Computed values

crystal  symmetry  system  method  r2SCAN+G0W0 band gap with SOC [eV]  splitting between majority- and minority-spin CBMs in r²SCAN-based G0W0 with spin-orbit interaction [eV]  E(lowest empty d) − E_CBM (G₀W₀/r²SCAN + SOC) [eV]
murdochite-type Ni6MnO8  Fm-3m  start: r²SCAN  spin-polarised G₀W₀@r2SCAN (with PBEsol+U's spin-orbit coupling added)  2.79  0.47  0.00
spinel nickel germanate  -  start: r²SCAN  spin-polarised G₀W₀@r2SCAN (with r2SCAN+U's spin-orbit coupling added)  3.65  0.00  0.86
MgFeCrO4  Imma  start: r²SCAN  spin-polarised G₀W₀@r2SCAN (with r2SCAN+U's spin-orbit coupling added)  2.21  1.78  0.00
orthorhombic MnVO4  #74  start: r²SCAN  spin-polarised G₀W₀@r2SCAN (with PBEsol+U's spin-orbit coupling added)  2.04  0.00  0.00